Simulation summary

crystal	system	functional	remark	Fermi-referenced Ta 4f binding energy of the solid minus the vacuum-referenced value for TaF₅ gas [eV]	Ta 4f core-level shift relative to the mean binding energy inside the defect-free electrode [eV]
TaN(001)/a-Al₂O₃/TaN(001) (+4.8 O/nm²)	added Ta atom (bonded to 6 O at 1.86 to 2.35 Å and 1 N at 2.17 Å; 2.4 Å into the amorphous Al2O3 from the electrode's outer plane) at Ta on Al's site (2.4 Å into the amorphous Al2O3 from the electrode's outer plane) in a stack	LAK ΔSCF on r²SCAN geometries	atoms' shifts narrowly missed their lab check; one small model of the interface; the stack has a lower, rebuilt form; a final state screened by an electron from the metal, up to 1 eV under the poorly screened one	-9.63	2.02